Computed values

- monoclinic Ag$_5$Hg$_4$P$_8$Cl$_5$ in C2/m: a photodiode's simulation (drift-diffusion, with HSE06's gap and carriers and r2SCAN+rVV10's spectrum) bandwidth-efficiency product (BEP) 0.00 GHz
- trigonal ZnHfN$_2$ in P3m1: a photodiode's simulation (drift-diffusion, with HSE06's gap and AMSET on r2SCAN's bands) bandwidth-efficiency product (BEP) 0.00 GHz, QE at 405 nm 0.00 %
- monoclinic MgZn$_2$Se$_3$ in Cc: a photodiode's simulation (drift-diffusion, with HSE06's gap and AMSET on r2SCAN's bands) bandwidth-efficiency product (BEP) 0.00 GHz, QE at 580 nm 0.00 %
- Cd4ZnSe5 in R3m: a photodiode's simulation (drift-diffusion, with HSE06's gap and carriers and r2SCAN's spectrum) bandwidth-efficiency product (BEP) 0.00 GHz, QE at 850 nm 0.00 %
- Ba4Hf3O10 in I4/mmm: a photodiode's simulation (drift-diffusion, with HSE06's gap and AMSET on r2SCAN's bands) bandwidth-efficiency product (BEP) 0.00 GHz, QE at 355 nm 0.00 %
- rhombohedral YZnPO in R$\bar{3}$m: a photodiode's simulation (drift-diffusion, with HSE06's gap and carriers and r2SCAN+rVV10's spectrum) bandwidth-efficiency product (BEP) 0.00 GHz
- Li2BeSiO4 in Pc: a photodiode's simulation (drift-diffusion, with HSE06's gap and AMSET on r2SCAN's bands) bandwidth-efficiency product (BEP) 0.00 GHz
- chalcopyrite-type CuPN$_2$: a photodiode's simulation (drift-diffusion, with HSE06's gap and carriers and r2SCAN's spectrum) bandwidth-efficiency product (BEP) 0.00 GHz, QE at 980 nm 0.00 %
- tungstenite (WS$_2$) in P6$_3$/mmc: a photodiode's simulation (drift-diffusion, with HSE06's gap and carriers and r2SCAN+rVV10's spectrum) bandwidth-efficiency product (BEP) 0.00 GHz, QE at 940 nm 0.00 %
- tetragonal Cs$_2$SbBr$_5$ in I4mm: a photodiode's simulation (drift-diffusion, with HSE06's gap and AMSET on r2SCAN's bands) bandwidth-efficiency product (BEP) 0.00 GHz, QE at 355 nm 0.00 %
- cubic MgO$_2$: a photodiode's simulation (drift-diffusion, with HSE06's gap and AMSET on r2SCAN's bands) bandwidth-efficiency product (BEP) 0.00 GHz, QE at 355 nm 0.00 %
- ilmenite-type TlSbO3 in R-3: a photodiode's simulation (drift-diffusion, with HSE06's gap and carriers and r2SCAN+rVV10's spectrum) bandwidth-efficiency product (BEP) 0.00 GHz
- tetragonal ErPO$_4$: a photodiode's simulation (drift-diffusion, with HSE06's gap and AMSET on r2SCAN's bands) bandwidth-efficiency product (BEP) 0.00 GHz, QE at 248 nm 0.00 %
- monoclinic Sb$_4$Se$_3$S$_3$ in P2$_1$/m: a photodiode's simulation (drift-diffusion, with HSE06's gap and carriers and r2SCAN+rVV10's spectrum) bandwidth-efficiency product (BEP) 0.00 GHz, QE at 940 nm 0.00 %
- beta-NaVO$_3$: a photodiode's simulation (drift-diffusion, with HSE06's gap and AMSET on r2SCAN's bands) bandwidth-efficiency product (BEP) 0.00 GHz, QE at 266 nm 0.00 %
- wurtzite-derived ZnSiN$_2$: a photodiode's simulation (drift-diffusion, with HSE06's gap and carriers and r2SCAN's spectrum) bandwidth-efficiency product (BEP) 0.00 GHz, QE at 940 nm 0.00 %
- alpha-Hf$_2$O(PO$_4$)$_2$ in C2/m: a photodiode's simulation (drift-diffusion, with HSE06's gap and AMSET on r2SCAN's bands) bandwidth-efficiency product (BEP) 0.00 GHz, QE at 248 nm 0.00 %